[r2SCAN+U] Mn3Tl2O8 in #12: net magnetic moment μ = 0.0 μB per atom
[r2SCAN] Ca2NiRh2 in Immm: net magnetic moment μ = 0.0 μB per atom
[r2SCAN] Co4Ir5 in Immm: net magnetic moment μ = 0.0 μB per atom
[r2SCAN+U] SrCa7Mn6Ti2O22 in P1: net magnetic moment μ = 0.4 μB per atom
[r2SCAN+U+rVV10] CrRb3Cl7 in #127: net magnetic moment μ = 0.2 μB per atom
[r2SCAN] Fe2MnCr5Nb4 in #38: net magnetic moment μ = 0.2 μB per atom
[r2SCAN+U] UTlCsBr6 in #163: net magnetic moment μ = 0.2 μB per atom
[r2SCAN+U] Co3Cu3Te2O16 in #1: net magnetic moment μ = 0.0 μB per atom
[r2SCAN+U] RaCo2(AsO4)2 in R-3: net magnetic moment μ = 0.5 μB per atom
[r2SCAN+rVV10] NpY3Tl3Se8 in #166: net magnetic moment μ = 0.0 μB per atom
[r2SCAN+U] SrZnNi(PO4)2 in P-1: net magnetic moment μ = 0.0 μB per atom
[r2SCAN+rVV10] CrTlGeSe3 in #11: net magnetic moment μ = 0.5 μB per atom
[r2SCAN] FeMnCr6 in #123: net magnetic moment μ = 0.1 μB per atom
[r2SCAN] BaRhB2O6 in #148: net magnetic moment μ = 0.0 μB per atom
[r2SCAN] RuK3O4F in #140: net magnetic moment μ = 0.0 μB per atom
[r2SCAN] Sc2Mg5Zr in Amm2: net magnetic moment μ = 0.0 μB per atom
[r2SCAN] ZnMg2Sr5 in #55: net magnetic moment μ = 0.0 μB per atom
[r2SCAN] V2Co21B6 in Fm-3m: net magnetic moment μ = 0.9 μB per atom
[r2SCAN+U] CoCaP2O7 in #2: net magnetic moment μ = 0.0 μB per atom
[r2SCAN+U+rVV10] K3NaVBr6 in R-3m: net magnetic moment μ = 0.0 μB per atom
[r2SCAN+rVV10] PuAcK2Se4 in #10: net magnetic moment μ = 0.6 μB per atom
[r2SCAN] Bi6Cr5Se16 in P-1: net magnetic moment μ = 0.6 μB per atom
[r2SCAN] Fe4Ta in #87: net magnetic moment μ = 1.7 μB per atom
[r2SCAN] RhVAs in #189: net magnetic moment μ = 0.0 μB per atom